| formula | space group | case | method | calculated E_g^dir [eV] |
|---|---|---|---|---|
| SnSiGe2 | P-3m1 | (10-10) surface, 10.7 Å film, hydrogen-capped | SOGGA | 0.279 |